crystal  system  method  remark  lowest-energy charge state over the entire Si0.5Ge0.5 bandgap [e]
a Si dangling bond (backed by one Ge, one O and one Si) with Sb in place of the Si near the interface of SiO2 on Si0.5Ge0.5(001) strained to Si  0.7 Å into the Si0.5Ge0.5 from interface 2  r2SCAN meta-GGA  one site in one model; shallow levels aren't counted  0.00